Crystal  Symmetry  Functional  Result
MgMnV4O12  C2  r2SCAN+U  elastic shear modulus 30.9 GPa; E 78.6 GPa; Poisson's ratio ν 0.27; volumetric mass density 3.18 g/cm3; B 56.2 GPa; elastic anisotropy (universal index) 0.34
TbNi2B2  C2/c  DFT (r2SCAN)  CIELAB lightness L* 76; CIELAB red-green coordinate a* -3; b* 6; chroma C* 6
Sc3NiPd2Al3  P-62m  DFT (r2SCAN)  bulk modulus 117 GPa
Y2Fe2Ge2C  C2/m  DFT (r2SCAN)  ΔEf -0.6 eV per atom